Simulation summary

Formula, System, Method, Remark, Result
bilayer of GaSe-type Ga2SSe (S-Ga-Ga-Se from the bottom) on HfS2 sliding from AbC AccA to AbC BaaB stacking, "stacking sequence read from the bottom up, capital letters denote anions, lattice-matched by strain", rev-vdW-DF2, not checked against measurements; sensitive to the choice of valence shells, interlayer binding energy (in AbC AccA stacking) 16.94 meV/Å²; sliding barrier (out of AbC AccA stacking) 18.30 meV per unit cell; sliding barrier per area (out of AbC AccA stacking) 1.582 meV/Å²; sliding barrier (out of AbC BaaB stacking) 8.15 meV per unit cell; peak interlayer shear stress (out of AbC AccA stacking) 335 MPa
"stack of α-In2Se3 (fourfold side up), α-In2Se3 (fourfold side down) and α-In2Se3 (fourfold side down) (bottom to top) in AcBbA CaAbC BcCaB stacking", "stacking sequence read from the bottom up, capital letters denote anions", rev-vdW-DF2, "not checked against measurements; rough, as the gap is nearly or fully closed; sensitive to the choice of valence shells", interlayer binding energy (per interface) 16.26 meV/Å²
6-layer stack of BN in Ab Bc Ca Bc Ab Bc stacking, "stacking sequence read from the bottom up, capital letters denote anions", optB86b-vdW, not checked against measurements; this method probably binds layers somewhat too strongly, interlayer binding energy (per interface) 25.66 meV/Å²
a bilayer of BiTeCl (Te-Bi-Cl from the bottom) on BiTeCl (Cl-Bi-Te from the bottom) sliding from AcB CaB to AcB AbC stacking, "sites lettered from the bottom, anions in capitals", rev-vdW-DF2, not checked against measurements; sensitive to the choice of valence shells, interlayer binding energy 16.71 meV/Å²; sliding barrier 24.85 meV per unit cell; sliding barrier per area 1.589 meV/Å²; peak interlayer shear stress 331 MPa